Simulation summary

vdW-DF3-opt2 gives V<sub>3</sub>CoIr<sub>2</sub> (space group C2/m) (remark: doubtful: the cell and its end members may not have kept one structure) an energy of mixing from VIr and VCo in the P4/mmm structure of -2.195 meV/atom.